Simulation summary

- cubic molybdenum (Mo) (Im$\bar{3}$m, no. 229), freestanding 2.9 nm thick membrane with (110) surface orientation, made, slab of 13 atomic layers, ordered F adlayer (7.1 atoms/nm²) on the top surface: r²SCAN (remark: not checked against measurements) energy of adsorption per fluorine atom from 1/2 F$_2$, negative when bound, neglecting zero-point vibrations -4.31 eV